Simulation summary

compound, symmetry, functional, energy of formation [eV/atom]
RuPO4, Cmcm, r2SCAN, -1.73
CdV3O7, Pnma, r2SCAN+U, -2.29
Sr5P8, C2/m, r2SCAN+rVV10, -1.07
ordered Mg0.2Hg0.8S, P3m1, r2SCAN+rVV10, -0.48
GaAl2(PO4)3, C2, r2SCAN, -2.68
Y4CuO7, C2/m, r2SCAN, -3.30
Tb3Si2O6Cl5, C2/m, r2SCAN, -3.10
La5Cu5O13, P4/m, r2SCAN, -2.36